| Formula | Symmetry | Method | Conduction-band effective mass [m₀] |
|---|---|---|---|
| trigonal Al6NP2As3 | P3m1 | r²SCAN | 0.22 |
| trigonal Al2NP | P3m1 | HSE | 0.22 |